compound	case	functional	mean nearest-neighbour distance [angstrom]	thickness between the outermost atoms [angstrom]	distance from a substituted site to the nearest host atom in the film [angstrom]
Y4Rh2Au intermetallic	slab model of the (10-11) surface, approximately 12 Å thick, indexed in the ordered unit cell, with Er on the outermost Y sites	DFT-PBEsol	2.816	11.41	2.777